Simulation summary

monoclinic Mo4S4SeTe3 in Pm, neutral Te-site vacancy (V_Te) (site 3 of 3), 24-atom cell, from the pure elements; r²SCAN+D3(BJ); E_form 2.39 eV